When Pd at the fcc Cu Σ19(331)[1-10] symmetric tilt grain boundary (1 solute atom per 1.11 nm²) is calculated with r2SCAN (remark: not checked against measurements), the E(solute at its most stable site on either fracture surface) − E(solute on a substitutional site in bulk Cu) is -0.13 eV.